Simulation summary

formula & space group & case & theory & remark & substitution energy E$_{sub}$ [eV] \\
\hline
Sr2CaAu & Cmcm & Na substituting for Ca, 1 in 6 & PET-OMat-S (machine-learned potential) & - & 0.3 \\
In6GaTe4Se3 & Cm & S substituting for Se (site 3 of 3), 1 in 9 & PBEsol & - & 0.0 \\
LiAlSi$_{2}$O$_{6}$ & C222, No. 21 & F$_\text{O}$ (3-fold site), 1 in 18 & PBEsol & - & 3.2 \\
KNbO3 & P4mm & Mo substituting for Nb, 1 in 6 & AM05 & doubtful: it includes the strain energy of another functional's geometry & 2.0 \\
SrIr$_{2}$As$_{2}$ & I4/mmm, No. 139 & Si$_\text{As}$, 1 in 10 & BEEF-vdW & - & -0.5 \\
YTaN$_{2}$ & Pnma, No. 62 & Ti$_\text{Y}$, 1 in 8 & PBEsol & - & 1.6 \\
Nb$_{2}$AlC MAX phase & P6$_{3}$/mmc, No. 194 & W$_\text{Al}$, 1 in 8 & r2SCAN & doubtful & 2.2 \\
YAu2Si2 & I4/mmm & Sn substituting for Si, 1 in 10 & LDA & doubtful: it includes the strain energy of another functional's geometry & 0.7 \\
TiMoC & R3m & N substituting for C (site 2 of 2), 1 in 8 & HSE06 & - & -1.1 \\
Y$_{4}$Pd$_{3}$Cu & Pmm2, No. 25 & Sc$_\text{Y}$ (next to 7 Pd), 1 in 16 & PBEsol & - & 0.2 \\
B2 PdAl & Pm-3m & Pt substituting for Al, 1 in 16 & r²SCAN+SOC & doubtful & 0.7 \\
CdGa$_{4}$P$_{4}$S & Cm, No. 8 & Hg$_\text{Ga}$ (site 2 of 4), 1 in 12 & vdW-DF2 & doubtful: it includes the strain energy of another functional's geometry & 1.9 \\
trigonal silver fulminate (AgNCO) & R-3 & Sb substituting for C, 1 in 6 & PBEsol & - & 0.8 \\
tungsten mononitride & P6$_{3}$mc, No. 186 & Bi$_\text{W}$ (site 2 of 2), 1 in 16 & r2SCAN & doubtful: two programs disagree under PBEsol & 5.8 \\
Sr$_{2}$Al$_{3}$Sn & R$\bar{3}$m, No. 166 & Na$_\text{Sr}$, 1 in 8 & PBEsol & - & 1.1 \\
indium germanate & Fd$\bar{3}$m, No. 227 & S$_\text{O}$ (2-fold site), 1 in 28 & optB88-vdW & doubtful: it includes the strain energy of another functional's geometry & 3.8 \\
Ti4GaC2Se & P-6m2 & Nb substituting for Ti (site 2 of 2), 1 in 16 & r²SCAN+SOC & - & 0.3 \\
In$_{3}$AsSb$_{2}$ & P1, No. 1 & Ge$_\text{In}$ (next to 3 As, 2 In and 1 Sb), 1 in 18 & HSE06 & doubtful: it includes the strain energy of another functional's geometry & 0.6 \\
silver hydrogen phosphate & P3$_{1}$12, No. 151 & Pt$_\text{Ag}$ (5-fold site), 1 in 6 & r²SCAN+rVV10 & - & 1.7 \\
CeIrIn$_{5}$ & P4/mmm, No. 123 & Sn$_\text{In}$ (12-fold site), 1 in 20 & HSE06 & doubtful: it includes the strain energy of another functional's geometry & 0.1 \\
Bi4Si3O12 & I-43d & Mo substituting for Si, 1 in 6 & PBEsol & - & 4.9 \\
zinc metagermanate & Pnma, No. 62 & Ga$_\text{Zn}$, 1 in 8 & vdW-DF & doubtful: it includes the strain energy of another functional's geometry & 0.4 \\
Nb$_{4}$InGaB$_{2}$ & P$\bar{6}$m2, No. 187 & Cd$_\text{In}$, 1 in 4 & vdW-DF3-opt1 & doubtful: it includes the strain energy of another functional's geometry & 0.6 \\
HfZr$_{4}$MoN$_{6}$ & P3m1, No. 156 & Pb$_\text{Zr}$ (site 1 of 4), 1 in 16 & optB88-vdW & doubtful: it includes the strain energy of another functional's geometry & 5.8 \\